Formula  Case  Theory  Remark  Transition level below conduction band (0/-1) [eV]  Transition level below conduction band (-1/-2) [eV]  Transition level above valence band (0/-2) [eV]  Transition level above valence band (0/-1) [eV]  Transition level above valence band (-1/-2) [eV]
interstitial O in amorphous InGaZnO4 (cooled at 3 K/ps)  at a site where it rests at charge 0 as a peroxide ion, with O bonded to Ga at 1.89 Å, Zn at 2.01 Å, Ga at 2.27 Å, and O bonded to Ga at 1.96 Å, Zn at 2.26 Å  HSE06 (relaxed in HSE06)  a learned potential made the glass; not checked against measurements, and a related check on crystals missed; one site in one model  1.03  0.97  1.66  1.64  1.69